First-principles data

SCAN+rVV10 predicts that the (100) face of FeGaPt2 [I4/mmm] (7.8-Å-thick slab) has an E_vac − E_F of 5.15 eV.
WC gives the (11-20) surface of Ba2TlPCl2 [P-6m2] (6.7 Å film) (remark: doubtful: it includes the strain energy of another functional's geometry) a specific surface energy of 0.41 J/m2.
DFT (PBEsol) gives a (010) film of Ba5ZnIn2 (about 7 Å thick (on the ordered crystal's own axes), with Ca for the outermost Ba) a N(E) within ~0.2 eV of E_F of 0.777 states/eV per atom.
HISS predicts that the (001) surface of MgRh2Si [Cmcm] (17.5 Å film) (remark: doubtful: it includes the strain energy of another functional's geometry) has a specific surface energy of 1.89 J/m2.
PET-OMAD-S (machine-learned potential) gives the (100) face of BaBiIn3 [I4mm] (9.8-Å-thick slab) (remark: doubtful: the cells may differ in a second way, such as a distortion that only some of them made, so their differences needn't come from the stated change) a specific surface energy of 0.40 J/m2.
HSE06 hybrid DFT predicts that AgCa2Ga6Sn [P-4m2] has a N(E) within ~0.4 eV of E_F of 0.192 states/eV per atom.
HSE06 hybrid DFT gives the (110) face of AgAl3Cu [I4mm] (5.9-Å-thick slab) a calculated bandgap energy of 0.00 eV.
HSE06 hybrid DFT predicts that Mo4GaS8 [F-43m] has a spin polarization near the Fermi level of -68.84 % and a largest local magnetic moment (spin contribution) of 0.197 Bohr magnetons.